compound; symmetry; method; lowest optical phonon at the zone centre (negative if imaginary) [cm⁻¹]
LiHTe; P21/m, monoclinic; DFT-PBEsol; -318.6
Nb3Mo3IrAl; R3, rhombohedral; MACE-MPA-0 (machine-learned potential); 57.78
SrSnNb2O8; C2/m, monoclinic; hybrid DFT (HSE06); 76.05
Co3Zn; P-6m2, hexagonal; hybrid DFT (HSE06); 16.47